Calculated properties

compound & symmetry & functional & result \\
\hline
C$_{12}$H$_{16}$Cl$_2$CuN$_8$ & No. 15 & r2SCAN+rVV10 & magnetic moment 0.03 μB per atom \\
LiEuGe$_2$ & No. 62 & r2SCAN meta-GGA & states at the Fermi level per eV per atom of its element (Eu 5d) 0.38; states at the Fermi level per eV per atom of its element (Eu 4f) 1.31; states at the Fermi level per eV per atom of its element (Ge 4s) 0.015; states at the Fermi level per eV per atom of its element (Ge 4p) 0.27 \\
La6AuZn5 & Immm & r2SCAN meta-GGA & permittivity at 633 nm (ε1) -3.8; permittivity at 633 nm (ε2) 21 \\
C$_{12}$H$_{24}$Br$_2$FeN$_{24}$O$_6$ & No. 2 & r2SCAN+rVV10 & electron effective mass 15.00 electron masses \\
AgBiCo2F8 & Cmmm & r2SCAN+U & nearest neighbours (Co–F) 2.01 Å; nearest neighbours (Bi–F) 2.27 Å; nearest neighbours (Ag–F) 2.34 Å \\
Eu$_5$Cd$_2$Sb$_5$O & No. 63 & r2SCAN+rVV10 & states at Fermi level with spin-orbit coupling 1.15 per eV per atom \\
SrMnSn2Br8 & P2/m & r2SCAN+U+rVV10 & electron mass (along b) 0.63 m_e; electron mass (at 11° from the normal to the ab plane) 0.77 m_e; electron mass (at 11° from a) 2.2 m_e \\
tetragonal Co₂DySi₂ & I4/mmm, no. 139 & r2SCAN meta-GGA & nearest neighbours (Co–Si) 2.25 Å; nearest neighbours (Dy–Si) 2.99 Å \\
TiRhIr$_4$ & No. 65 & r2SCAN meta-GGA & mean Bader basin volume (Ti) 8.4 Å³; mean Bader basin volume (Rh) 14.5 Å³; mean Bader basin volume (Ir) 15.6 Å³ \\
bismuth niobate & No. 36 & r2SCAN meta-GGA & electrons per atom (filled shells, O 2p) 4.9; band centre from the valence band top (filled shells, O 2p) -2.51 eV \\
NaYbMnO$_3$ & No. 63 & r2SCAN+U & hole density of states mass 7.7 m_e; effective density of valence states at 300 K 5.4e+20 per cm³; distance to the next valence band of its spin 0.00 eV \\
Sc$_5$GeTe$_5$ & No. 12 & r2SCAN+rVV10 & nearest neighbours (Sc–Ge) 2.70 Å; nearest neighbours (Sc–Te) 2.86 Å \\
Ba$_3$Ho$_2$Cu$_2$PtO$_{10}$ & No. 12 & r2SCAN+U & largest spin moment within a sphere without 4f moments 0.63 μB \\
GeVO(PO$_4$) & No. 2 & HSE06 hybrid DFT & calculated band gap 2.96 eV \\
V$_2$Zn & No. 69 & r2SCAN meta-GGA & states at the Fermi level 0.70 per eV per atom \\
RbNa$_2$Au$_3$As$_2$ & No. 166 & r2SCAN+rVV10 & electron effective mass 0.22 electron masses \\
La2Al2GeS8 & Cmc21 & r2SCAN meta-GGA & hole mass (along c) 1.0 m_e; hole mass (along b) 1.2 m_e \\
CaMn$_3$O(PO$_4$)$_3$ & No. 11 & r2SCAN+U & electron mass (along b) 0.60 m_e; electron mass (at 19° from c) 32 m_e; electron mass (at 19° from the normal to the bc plane) 47 m_e \\
UHfS4 & Imma & r2SCAN+rVV10 & mean Bader basin volume (U) 19.6 Å³; mean Bader basin volume (Hf) 12.2 Å³; mean Bader basin volume (S) 30.9 Å³ \\
Sc$_3$MoB$_7$ & No. 63 & r2SCAN meta-GGA & states at the Fermi level per eV per atom of its element (Sc 3d) 0.22; states at the Fermi level per eV per atom of its element (Mo 4d) 0.36; states at the Fermi level per eV per atom of its element (B 2p) 0.058 \\
Li$_3$Mn$_4$PaO$_{12}$ & No. 204 & r2SCAN+U & highest NQR line (O) 1.55 MHz \\
CaLaNi$_2$As$_2$ & No. 164 & r2SCAN meta-GGA & reflectance (450 nm) 32 %; reflectance (550 nm) 46 %; reflectance (633 nm) 43 %; reflectance (650 nm) 42 % \\
antiperovskite Mg$_3$BiN & - & r2SCAN shifted to the HSE06 gap & direct absorption at 589 nm 12 per μm; efficiency of an ideal solar cell 0.5 μm thick by direct absorption 26.0 % \\
Zr$_4$FeGa & No. 124 & r2SCAN meta-GGA & mean Bader charge (Zr) 0.76 e; mean Bader charge (Fe) -1.56 e; mean Bader charge (Ga) -1.48 e \\